Simulation summary

rutile SnO2 (space group P42/mnm, tetragonal), complex formed by an In dopant on a Sn site and an In dopant on a Sn site (InSn–InSn), charge -1, spin 1/2, about Cs symmetry, nucleus: Sn with 6 O at 2.03 to 2.07 Å, 4.68 Å from the atom with the most spin | DFT-HSE06 (remark: the isotropic part lacks core polarization) | ¹¹⁹Sn isotropic hyperfine parameter: 16.1 MHz | anisotropic ¹¹⁹Sn hyperfine coupling constant b (A∥ = a + 2b): 0.43 MHz
hafnon (HfSiO4), Zr dopant on a Si site (ZrSi) | DFT-HSE06 (remark: this charge state isn't settled) | nearest-neighbor Zr-O distance (charge state -2): 1.91 angstrom | off-centre displacement of the Zr atom at charge -2: 0.38 angstrom | nearest-neighbor Zr-O distance (charge state -4): 1.97 angstrom | off-centre displacement of the Zr atom at charge -4: 0.32 angstrom
osmium atom replacing platinum in a free-standing 1T-PtS2 monolayer | rev-vdW-DF2 (remark: such values missed their lab check) | (1-/2-) level relative to the valence band maximum: 2.40 eV | (1-/2-) level's depth below the conduction band minimum: -0.64 eV | (-1/-2) charge transition level relative to the vacuum level: -4.16 eV
beta-Si3N4 (space group P63/m, hexagonal), complex formed by a P dopant on a Si site and a N vacancy (PSi–VN), 3-fold Si-coordinated N site, mean distance 1.74 Å, total magnetic moment 1 μB for q = +1 and 0 μB for q = 0 | DD-r2SCAN (remark: one charge is never the lowest (negative U); such barriers missed their lab check, and real ones can be far lower) | classical hole capture barrier at charge 0 from the configuration coordinate diagram: 0.58 eV | E_b (Marcus), hole capture, q = 0: 0.32 eV
hydroxylated monoclinic HfO2(-111), with 2.3 terminal OH, 2.3 bridging OH and 2.3 H2O per nm², reaction O-H* + MgCp2 → O-Mg(C5H5)* + CpH (first ligand exchange), 1.31 nm² cell | ωB97M-V//r2SCAN+rVV10 (remark: r2SCAN+rVV10 missed its lab check on barriers; a higher saddle may lie on the way) | apparent activation energy (TS relative to the separated reactants): -0.81 eV | barrier for the back reaction of the adsorbed products: 1.05 eV
polar Pca2₁ phase of ZrO2 with 6.25 cat.% Ba and 12.5 cat.% Ta, fully relaxed, single Zr26Ta4Ba2O64 SQS | r2SCAN+rVV10 | cell volume normalized per cation site: 34.49 Å3 | mean polar displacement of the anions from their fluorite sites: 0.299 angstrom
wurtzite AlN (space group P63mc), Au on Al's site, net spin 2 μB at charge +2 and 3 μB at charge +1 | DFT-r2SCAN (remark: one charge would lose its carrier to a band; from an extrapolated curve; such values missed their lab check) | Franck–Condon shift d_FC in charge state +2, from the geometry of charge state +1: 0.42 eV | Huang–Rhys S of the final charge state +2 after a vertical transition at the geometry of charge state +1: 15
cubic Si (space group Fd-3m, cubic), cleavage along a (100) plane doped with Sb at Si sites, Sb coverage 1.69 atoms nm⁻² or 1 per 4 primitive 1×1 cells, no net cell charge, cleavage through a 1.36 Å interlayer gap | DFT-r2SCAN | largest site magnetic moment with the two halves pulled rigidly apart by 2.2 Å: 0.18 μ_B | maximum atomic moment m_max in the large-separation limit of rigid cleavage: 0.20 μ_B
adsorbate-free Al(111) surface, ordered monolayer of the phosphonic acid C6H2F5O3P (R-PO(OH)2 → RPO3H* + ½ H2, R = pentafluorophenyl), packing density 2.9 molecules/nm², 1 per supercell | rev-vdW-DF2 (remark: this kind of calculation missed its lab check) | SAM thickness (uncoated surface's top atom to molecules' top atom, H atoms excluded): 7.7 angstrom
CoH(PF3) adsorbed on the Co/Si-terminated CoSi2(110) surface | rev-vdW-DF2 (remark: this method missed its lab check) | formation energy w.r.t. Co(s) + HF(g) + PH3(g) + H2(g): -3.42 eV
amorphous In-Ga mixed oxide with a molar In-to-Ga ratio of 1:5, O atom (bonded to 3 Ga; 3.92 Å from the defect) at interstitial H (charge -1; as a hydroxyl; nearest metals Ga at 2.5 Å, Ga at 2.6 Å, Ga at 2.8 Å, Ga at 3.0 Å and Ga at 3.2 Å) | HSE06 on r2SCAN geometries (remark: such values missed their lab check; a learned potential made the glass; metals trap two of the electrons, and in HSE06 such forms are almost never as stable as charge +1; includes a lasting rearrangement of the glass) | ¹⁷O C_Q: 3.42 MHz
layered hexagonal (held flat) ZnO with Se on 4.17% of the anion sites, stress-free, Zn48O46Se2 cell | r2SCAN+rVV10 (remark: not checked against measurements) | lattice parameter a: 3.430 angstrom | c-axis lattice parameter: 4.561 angstrom